{"compound": "Ga5P2As3", "space_group": "#160", "method": "r2SCAN", "remark": "without LO-TO splitting", "highest phonon wavenumber at q = 0 (without LO–TO splitting) [cm-1]": 376}
{"compound": "Nb2CSi", "space_group": "Pmn21", "method": "PET-OMat-S (machine-learned potential)", "ΔEf [eV per atom]": -0.36}
{"compound": "La3LuAg4O4", "space_group": "#107", "method": "rev-vdW-DF2", "electronic DOS in a window of about ±0.4 eV centered on the Fermi energy [states/eV per atom]": 0.236}
{"compound": "NaSrCaInBr6", "space_group": "#146", "method": "MACE-MPA-0 (machine-learned potential)", "c44 [GPa]": 8.69, "ν_VRH": 0.351, "longitudinal wave velocity of the polycrystalline aggregate [km s⁻¹]": 2.842, "transverse acoustic velocity vT in polycrystalline form [km s⁻¹]": 1.362, "Debye temperature derived from elastic moduli [K]": 137.8}
{"compound": "Mo3Ge", "space_group": "#123", "method": "r2SCAN", "resistivity–mean free path product in the basal plane [10⁻¹⁶ Ω m²]": 6.873, "out-of-plane (c-axis) ρλ product [10⁻¹⁶ Ω m²]": 6.701}
{"compound": "AgCu2SbSe4", "space_group": "#121", "method": "HSE06", "remark": "doubtful: it includes the strain energy of another functional's geometry", "ΔEf [eV per atom]": -0.25}
{"compound": "CrIr3", "space_group": "#221", "method": "PBEsol+SOC", "electronic DOS in a window of about ±0.2 eV centered on the Fermi energy [states/eV per atom]": 0.763, "largest on-site spin moment [μ_B]": 1.662, "maximum absolute site-resolved orbital moment m_orb [μ_B]": 0.051}
{"compound": "Na2InAlS4", "space_group": "#82", "method": "PET-OMAD-S (machine-learned potential)", "Voigt–Reuss–Hill shear modulus [GPa]": 7.74, "VRH Young's modulus [GPa]": 21.39, "c11 [GPa]": 66.18, "c12 [GPa]": 27.65, "c13 [GPa]": 30.94, "c33 [GPa]": 25.51}
{"compound": "Al4P2AsSb", "space_group": "#82", "method": "PBEsol", "calculated Eg [eV]": 1.09}
{"compound": "Nb2Ru6B", "space_group": "#225", "method": "rVV10", "ΔEf [eV per atom]": -0.28}
{"compound": "Au2CuIn", "space_group": "#139", "method": "PET-OMat-S (machine-learned potential)", "softest optical mode frequency at q = 0 (negative if unstable) [cm-1]": 55.75}
{"compound": "lutetium tantalate (LuTaO4)", "space_group": "#88", "method": "LDA", "hole effective mass (harmonic mean over directions) [m_e]": 1.930}